DFT results

With r2SCAN+D3(BJ), we obtain for oxygen-site germanium in AgNCO (space group Cmcm, #63) (site fraction 1/8) a lattice parameter a of 3.319 Å, a lattice parameter b of 11.11 Å, a length of lattice vector c of 6.309 Å, a d_avg (doped site to nearest atom) of 1.990 Å and a lattice volume change on a per-atom basis of -1.065 %. Calculations on Al substituting for Ge in ScAgGe (space group P-6m2) (1 in 12) with SevenNet-0 (machine-learned potential) (remark: doubtful: it relaxed to a cell whose proportions differ from the given one's by over 8%) yield a substitution energy of 0.47 eV. Calculations on tantalum-site manganese in ordered Ta0.5Nb0.5W0.5Mo0.5 (space group Cmm2, #35) (site fraction 1/9) with r2SCAN meta-GGA (remark: doubtful) yield a substitution energy of 0.68 eV. Calculations on the (110) facet of Y2PdGa (space group P4/mmm, #123) (film 7.4 angstroms in thickness) with HSE06 hybrid DFT (remark: doubtful: it includes the strain energy of another functional's geometry) yield an E_surf of 1.15 J/m^2. Calculations on the (10-10) facet of CrPdP (space group P-62m, #189) (film 10.9 angstroms in thickness) with HSE06 hybrid DFT yield a calculated E_g of 0.00 eV. Calculations on BaCoSi (space group P4/nmm, #129) with MACE-MPA-0 (machine-learned potential) (remark: without LO-TO splitting) yield a highest optical phonon frequency at Γ of 310 cm-1. Calculations on barium-site sodium in Ba3GeO5 (space group P-43m, #215) (site fraction 1/12) with r2SCAN+D3(BJ) yield a net spin magnetisation per cell of 1 μ_B and a maximum spin magnetic moment on a single atom of 0.307 μ_B. Calculations on a film with its surfaces parallel to the (110) planes of Ir4Rh4Ni (~11 Å thick, indexed on the ordered crystal's axes, outermost Ir replaced by Zn) with HISS yield a near-Fermi-level density of states (DOS, window half-width ≈ 0.2 eV) of 0.751 states/eV per atom. Calculations on a neutral silicon monovacancy (next to 1 C) in Si3CGe2 (space group C2221, #20) (relative to the pure elements, supercell of 24 atoms) with DFT (PBEsol) yield a defect formation enthalpy ΔH_f of 2.19 eV. With TASK, we obtain for tin-site ruthenium in Fe3Sn (space group P63/mmc, #194) (site fraction 1/6) a near-Fermi-level density of states (DOS, window half-width ≈ 0.4 eV) of 0.670 states/eV per atom, a spin polarization ratio near the Fermi energy of -47.09 %, a net spin magnetisation per cell of 48.87 μ_B and a maximum spin magnetic moment on a single atom of 2.759 μ_B. Calculations on the (110) facet of AgCu6 (space group Immm, #71) (film 4.2 angstroms in thickness) with DFT (PBEsol) (remark: doubtful) yield a near-Fermi-level density of states (DOS, window half-width ≈ 0.2 eV) of 0.363 states/eV per atom. With r2SCAN+D3(BJ)-ATM+SOC, we obtain for the (110) surface of Mg2ZnS2Se (space group Cmc21) (6.0 Å film) (remark: doubtful: it includes the strain energy of another functional's geometry) an E_surf of 0.63 J/m^2. Calculations on Ga substituting for Cu in MnPtCu2 (space group I4/mmm) (10% Ga) with DFT (PBEsol) yield a near-Fermi-level density of states (DOS, window half-width ≈ 0.4 eV) of 0.406 states/eV per atom, a spin polarization ratio near the Fermi energy of -16.94 %, a net spin magnetisation per cell of 20.12 μ_B and a maximum spin magnetic moment on a single atom of 3.662 μ_B. Calculations on neutral aluminum on the platinum site in TaPtAl (space group F-43m, #216) (relative to the pure elements, supercell of 24 atoms) with optB86b-vdW (remark: doubtful: it includes the strain energy of another functional's geometry) yield a defect formation enthalpy ΔH_f of 4.97 eV. Calculations on RuCoCu (space group P-3m1, #164) with HSE12 yield a near-Fermi-level density of states (DOS, window half-width ≈ 0.2 eV) of 0.305 states/eV per atom, a spin polarization ratio near the Fermi energy of -18.39 % and a maximum spin magnetic moment on a single atom of 2.132 μ_B. With r2SCAN meta-GGA, we obtain for neutral palladium on the magnesium site in Mg2TiPd9 (space group P4/mmm, #123) (relative to the pure elements, supercell of 48 atoms) a defect formation enthalpy ΔH_f of 1.65 eV.